Computed values

1. orthorhombic lanthanum cobalt oxide (La₄Co₃O₉) in Pnma, No. 62: r²SCAN+U shifted to the HSE06 gap onset of direct absorption at 1 per μm 3.70 eV, theoretical onset above band gap 0.42 eV, onset of direct absorption at 10 per μm 4.65 eV, direct absorption at 589 nm 0.00 per μm, efficiency of an ideal solar cell 0.5 μm thick by direct absorption 0.7 %
2. monoclinic KCu₄(AsO₄)₃ in C2/c, No. 15: r²SCAN hole mass (along c) 1.9 m_e, hole mass (normal to the bc plane) 17 m_e, hole mass (along b) 44 m_e
3. rhombohedral rubidium plutonium fluoride (RbPuF₆) in R-3, No. 148: r²SCAN energy above hull 0.0 meV/atom, cohesive energy 4.56 eV/atom, density 5.41 g/cm³, formation energy with spin-orbit coupling -3.455 eV/atom
4. tetragonal AgAu₄Zn₃ intermetallic in P4/mmm, No. 123: r²SCAN interband ε2 (0.5 eV) 80, interband ε2 (0.75 eV) 29, interband ε2 (1 eV) 13, interband ε2 (1.25 eV) 8.6, interband ε2 (1.5 eV) 5.2, interband ε2 (2 eV) 7.1
5. trigonal barium calcium cadmium chloride (BaCaCdCl₆) in P-31c, No. 163: r²SCAN+rVV10 electron mass (in the ab plane) 0.61 m_e, electron mass (along c) 0.75 m_e
6. hexagonal lanthanum manganese carbide (La₃Mn₂C₆) in P6₃/m, No. 176: r²SCAN volume 15.1 Å³/atom
7. tetragonal yttrium nickel iridium silicide (Y₂Ni₃IrSi₄) in P-4m2, No. 115: r²SCAN volume 15.0 Å³/atom
8. tetragonal ZrAg₂Zn₃ intermetallic in P4/mmm, No. 123: r²SCAN reflectance (450 nm) 42 %, reflectance (550 nm) 56 %, reflectance (633 nm) 71 %, reflectance (650 nm) 73 %
9. triclinic lithium molybdenum oxide (Li₂Mo₄O₁₃) in P-1, No. 2: r²SCAN + spin-orbit coupling valence spin splitting 0.00 meV, valence spin splitting coefficient α 0.00 eV Å, conduction spin splitting 0.00 meV, conduction spin splitting coefficient α 0.00 eV Å
10. tetragonal Zr₂RhGa₂ intermetallic in P4/mbm, No. 127: r²SCAN resistivity times mean free path along worst axis 22.8 ×10⁻¹⁶ Ω m²
11. orthorhombic TaVMo₁₄ intermetallic in Cmmm, No. 65: r²SCAN colour CIELAB (L*) 81, colour CIELAB (a*) 0.00, colour CIELAB (b*) 0.00, colour CIELAB (C*) 0.00
12. Ca3Au4Sn4 in Immm: r²SCAN mean Bader charge (Ca) 1.43 e, mean Bader charge (Au) -1.26 e, mean Bader charge (Sn) 0.18 e